Compound, Space group, System, Method, Remark, ΔE_sub [eV]
Al2GaScO6, R3, "Ga-site In (In(Ga)), 1 in 4", DFT-PBEsol, -, 1.1
GeSiC2, P-6m2, "Ga substituting for Ge, 1 in 9", rev-vdW-DF2, -, 1.0
trigonal Ge2Sb2Te5, -, "Sb-site Hf (Hf(Sb)), 1 in 8", optB88-vdW, doubtful: it includes the strain energy of another functional's geometry, -1.5
ScSbO4, I-4, "Sc-site Lu (Lu(Sc)), 1 in 8", revPBE, doubtful: it includes the strain energy of another functional's geometry, 0.1
ordered Sc0.5Al0.5N, R-3m, "N-site O (O(N)), 1 in 14", AM05, doubtful: it includes the strain energy of another functional's geometry, -2.2
Re3MoS4Te4, R3m, "Mo-site Sb (Sb(Mo)), 1 in 4", DFT-r2SCAN, -, 2.9
CaPd2Si2, I4/mmm, "As substituting for Si, 1 in 10", MACE-MPA-0 (machine-learned potential), -, 0.0
Mg2CaS3O12, P63/m, "Mg-site Li (Li(Mg)), 1 in 4", DFT-PBE, -, 3.7
beta-MoSi2, P6222, "Nb substituting for Mo, 1 in 9", PET-MAD-S 1.6 (machine-learned potential), -, -0.1
AlAgTe2, R3m, "Al-site Pb (Pb(Al)), 1 in 7", PET-OMat-S (machine-learned potential), -, -0.2
Al4NiRu, R-3m, "Ru-site Pd (Pd(Ru)), 1 in 4", DFT-PBE, doubtful: it includes the strain energy of another functional's geometry, -0.9
alpha-Mg3Bi2, P-3m1, "Ag substituting for Mg (6-fold site), 1 in 18", SCAN, doubtful: it includes the strain energy of another functional's geometry, 1.3